the gas-phase silylation IrCl(CO)3 + SiHCl3 → Ir(SiCl3)(CO)3 + HCl / PW6B95-D3(BJ)//ωB97X-D3(BJ) (remark: not checked against measurements) / enthalpy of reaction at 298 K: 16.6 kJ/mol
the gas-phase oxidative addition Rh(MeCp) + PH3 → RhH(MeCp)(PH2) / ωB97M-V//ωB97X-D3(BJ) (remark: this method missed its lab check on transition metals' reaction enthalpies) / enthalpy of reaction at 298 K: -165.2 kJ/mol / ΔG$_{r}$ at 1 bar and 100 °C: -104.0 kJ/mol / ΔG$_{r}$ at 1 bar and 200 °C: -87.2 kJ/mol / ΔG$_{r}$ at 1 bar and 300 °C: -70.5 kJ/mol / ΔG$_{r}$ at 1 bar and 400 °C: -54.0 kJ/mol
Si(NH$_{2}$)$_{3}$(OCH$_{3}$) + NH$_{3}$ → Si(NH$_{2}$)$_{4}$ + CH$_{3}$OH (gas-phase protonolysis) / CCSD(T)//ωB97X-D3(BJ) / enthalpy of reaction at 298 K: 48.3 kJ/mol
gas-phase ligand exchange Mo((CH3)3CN)2Cl2 + SiH3N(CH3)2 → Mo((CH3)3CN)2(N(CH3)2)Cl + SiH3Cl / PBE0-D3(BJ)//ωB97X-D3(BJ) (remark: not checked against measurements) / enthalpy of reaction at 298 K: 3.7 kJ/mol
gas-phase ligand exchange Ru(EtCp)(dmpd) + AlCl3 → Ru(EtCp)Cl + Al(dmpd)Cl2, dmpd: 2,4-dimethylpentadienyl / r²SCAN-D4//ωB97X-D3(BJ) (remark: not checked against measurements) / enthalpy of reaction at 298 K: 161.4 kJ/mol
the gas-phase protolysis Al(CH3CH(CH3)O)(CH3)2 + CH3OH → Al(CH3O)(CH3)2 + CH3CH(CH3)OH / PW6B95-D3(BJ)//ωB97X-D3(BJ) / enthalpy of reaction at 298 K: 0.9 kJ/mol
InH$_{2}$Cl + H$_{2}$ → InH$_{3}$ + HCl (gas-phase protonolysis) / CCSD(T)//ωB97X-D3(BJ) / enthalpy of reaction at 298 K: 114.6 kJ/mol
SiH$_{2}$IOH + H$_{2}$O → SiH$_{2}$(OH)$_{2}$ + HI (gas-phase protonolysis) / ωB97M-V//ωB97X-D3(BJ) / enthalpy of reaction at 298 K: -27.9 kJ/mol / ΔG$_{r}$ at 1 bar and 100 °C: -22.4 kJ/mol / ΔG$_{r}$ at 1 bar and 200 °C: -21.0 kJ/mol / ΔG$_{r}$ at 1 bar and 300 °C: -19.7 kJ/mol / ΔG$_{r}$ at 1 bar and 400 °C: -18.4 kJ/mol